Compound & Space group & Theory & Electrical resistivity of a square nanowire 8 nm wide at 300 K [micro-ohm cm] \\
\hline
tetragonal LiSi & P4/mmm & PBEsol & 9.0 \\
tetragonal Ag2CdPd & I4/mmm & PBEsol & 13.7 \\
trigonal I2Lu2P & P-3m1 & PBEsol & 35.0 \\
cubic Re2TiW & Fm-3m & PBEsol & 28.8 \\
hexagonal Ca3MgN & P6_3/mmc & PBEsol & 42.4 \\
rhombohedral N4NaTi3 & R-3m & PBEsol & 156.6 \\
cubic H6RhSr2 & Fm-3m & PBEsol & 42.8 \\
rhombohedral InPb2Tl & R-3m & PBEsol & 26.8 \\
tetragonal CaPPd5 & P4/mmm & PBEsol & 25.0 \\
Ca2Pd2H & P4/mmm & PBEsol & 15.4 \\
CSnZr2 MAX phase & P6_3/mmc & PBEsol & 27.6 \\
tetragonal PPd5Tl & P4/mmm & PBEsol & 31.1 \\
hexagonal Cl2Cu2KSr2 & P-6m2 & PBEsol & 29.8 \\
orthorhombic CaCu & Cmcm & PBEsol & 12.3 \\
trigonal HTa & P3_121 & PBEsol & 21.4 \\
ScHfC2 & R-3m & PBEsol & 18.8 \\